First-principles data

Within SevenNet-l3i5 (machine-learned potential), Zr2CoNi3Si4 in C222 is found to have a Voigt–Reuss–Hill shear modulus of 57.40 GPa, a Hill Young's modulus E_H of 156.1 GPa, a maximum phonon frequency at Γ (simulation cell) of 474.5 cm⁻¹, a Poisson's ratio from the Hill-averaged bulk and shear moduli of 0.359, a longitudinal wave speed c_L in a polycrystal of 6.395 km s⁻¹ and a v_t (polycrystal) of 2.997 km s⁻¹.

GeTe4Zr(110) surface in Cmc21, no. 36 (film thickness 3.8 Å) was studied in r²SCAN (remark: doubtful: it includes the strain energy of another functional's geometry), where its surface energy equals 0.35 J/m2.

Within MACE-MPA-0 (machine-learned potential), ordered NiGe0.5Si0.5(001) surface in P21/m, no. 11 (film thickness 5.7 Å) is found to have a surface energy of 1.29 J/m2.

Within PBEsol, Bi_{Hf} (site 1 of 2) in GeHf2O8Si in I-4, no. 82 (1 out of 4) is found to have a length of lattice vector a of 4.820 Å, a c-axis length of 10.60 Å, an average distance from the dopant site to its 8 nearest neighbors of 2.316 Å and a relative change in mean atomic volume of 3.664 %.

A (111)-oriented surface of cuprite (cuprous oxide) (film thickness 12.2 Å) was studied in r²SCAN, where its calculated minimum vertical band gap equals 0.656 eV. In experiments on bulk Cu2O (Pn-3m), the band gap is 2.2 eV (0 K).

Within PBE+D3(BJ), the (11-20) surface of BAlN2 in P3m1 (5.7 Å film) (remark: doubtful: it includes the strain energy of another functional's geometry) is found to have a surface energy of 1.14 J/m2.

A (110)-oriented film of gallium arsenide (GaAs) (around 10 angstroms thick, outermost arsenic swapped out for antimony) was studied in rev-vdW-DF2, where its E_vac − E_CBM equals 4.25 eV.

ordered CdSe0.5S0.5 in P-4m2, no. 115 was studied in SevenNet-0 (machine-learned potential), where its average volume per atom equals 28.1 Å3/atom.

FeMnNi(110) surface in I4mm, no. 107 (film thickness 8.6 Å) was studied in PBEsol (remark: doubtful), where its surface energy equals 2.90 J/m2.

Within HSE06@PBE, a two-dimensional crystal of MgO2Pb in P4mm, no. 99 (number of layers: 4) is found to have a calculated minimum vertical band gap of 2.578 eV.

Within optB88-vdW, CN4Si2(100) surface in Aea2, no. 41 (film thickness 8.3 Å) is found to have an E_vac − E_CBM of 3.09 eV.

Within PET-OMat-S (machine-learned potential), InN3Sc2 in P21/m, no. 11 is found to have an average volume per atom of 12.0 Å3/atom.

Within r²SCAN, a (110)-oriented film of BiNa (thickness ≈ 14 Å, indexed as {100} in the underlying cubic cell, Cd substituted for the outermost Na) is found to have a WF of 4.25 eV.

Within rVV10, a (100)-oriented surface of lithium hafnate (Li2HfO3) in C2/m, no. 12 (film thickness 4.7 Å) is found to have a VBM depth below vacuum of 5.95 eV.

Within PBEsol, a neutral S interstitial in Cd5S2SeTe2 in Cm (30-atom cell, from the pure elements) is found to have a ΔE_f of 0.92 eV.

A two-dimensional crystal of PtSSe2TeTi was studied in PBE, where its alloy formation energy referenced to the corresponding TiPtSe3Te and TiPtS3Te sheets equals -3.085 meV per atom.

Ge2SeSnTe2 in P3m1, no. 156 was studied in PW91, where its calculated minimum vertical band gap equals 0.568 eV.

Within rev-vdW-DF2, MoS4Ta in P-6m2, no. 187 is found to have a DOS near E_F (about ±0.4 eV) of 0.335 states/eV per atom.

Within PBEsol, AlInO3 in R3c, no. 161 (remark: without LO-TO splitting) is found to have a top zone-centre optical mode of 677 cm⁻¹.

NbW3S8 in Pm was studied in r2SCAN+D3(BJ), where its calculated density equals 6.729 g/cm^3, its average nearest-neighbor distance equals 2.417 Å, its length of lattice vector a equals 5.759 Å, its unit-cell edge length b equals 3.251 Å, its c-axis length equals 11.94 Å and its ∠(a, c) of the conventional cell equals 95.74 deg.

Within PBEsol, Ag_{Mg} (site 1 of 3) in FH7Mg4 in Amm2, no. 38 (1 out of 8) is found to have a total magnetic moment per cell of 1 μ_B and a largest atomic spin magnetic moment of 0.256 μ_B.

A two-dimensional crystal of S2Se2SnZr in P2/m, no. 10 (number of layers: 2) was studied in PBE+D3(BJ), where its WF equals 6.11 eV.

Within MACE-MPA-0 (machine-learned potential), L12 Ni3Pd(111) surface (film thickness 8.4 Å) is found to have a surface energy of 1.88 J/m2.

A two-dimensional crystal of Ga3In3S3Se2Te was studied in LDA (remark: doubtful: it includes the strain energy of another functional's geometry), where its E_f equals -0.51 eV per atom.

orthorhombic dinickel silicide was studied in PBE (remark: doubtful: it includes the strain energy of another functional's geometry), where its E_f equals -0.51 eV per atom. As measured, Ni2Si (Pnma) has a formation enthalpy of -34.1 kcal/mol, or -0.493 eV/atom (orthorhombic, 298 K).

Within PBEsol, B_{As}⁰ (site 2 of 3) in As3B3GaSb in Pmm2, no. 25 (32-atom simulation cell, with respect to the elemental phases) is found to have a ΔE_f of 0.89 eV.

Within PBEsol, CoCuSi2(010) surface in Pmc21, no. 26 (film thickness 5.6 Å) is found to have a calculated bandgap of 0.00 eV.

The (11-20) surface of GeSi2 in P3m1 (3.9 Å film, hydrogen-capped) was studied in HSE06, where its calculated bandgap equals 2.85 eV.

Within PBEsol, Sn_{Ge}⁰ in C2GeSi2Sn in Cm, no. 8 (36-site supercell) is found to have a DOS near E_F (about ±0.4 eV) of 0.130 states/eV per atom.

Within GFN1-xTB (tight binding), V_{Si}⁰ (next to 4 C) in C3GeSi4 in Amm2, no. 38 (48-site supercell) is found to have a DOS near E_F (about ±0.4 eV) of 0.233 states/eV per atom.

IrPtSi2 in P21/m, no. 11 was studied in LDA, where its DOS near E_F (about ±0.2 eV) equals 0.132 states/eV per atom.

Within LDA, TiSiO4 in Cmmm is found to have an average volume per atom of 8.9 Å3/atom.